Calculated properties

r2SCAN+rVV10 run on Rb2LiPtF5 (P4/mmm, no. 123) finished: shear modulus G = 20 GPa, tensile modulus = 52 GPa
r2SCAN+rVV10 run on SrLa5W2O12Cl5 (P-1) finished: shear modulus G = 48 GPa, tensile modulus = 122 GPa
r2SCAN+rVV10 run on NiAs-type AlAs (P63/mmc) finished: shear modulus G = 44 GPa, tensile modulus = 113 GPa; vs experiment: AlAs (F-43m): shear modulus = 44 GPa, Young's modulus = 116 GPa
r2SCAN meta-GGA run on Ba3Ca4H12BrCl (P-6, no. 174) finished: shear modulus G = 25 GPa, tensile modulus = 61 GPa